Calculated properties

With r2SCAN meta-GGA, we obtain for an O atom (bonded to 1 In, 1 Ga and 1 Zn; 3.18 Å from the defect) at interstitial H (charge -1; as H on metal; nearest metals Zn at 1.6 Å, In at 1.9 Å, Zn at 2.6 Å, Ga at 3.0 Å and In at 3.3 Å) in amorphous InGaZnO4 (a-InGaZnO4) (remark: not checked against measurements; a learned potential made the glass; usually not the lowest form at this charge; without the cell's charged background, about 0.2 eV higher per unit of positive charge; with the core hole its sign may differ) an initial-state O 1s core-level shift (CLS) from the mean O binding energy in the defect-free film of -0.87 eV and an initial-state ΔBE(O 1s) vs. the same atom without the defect of 0.15 eV.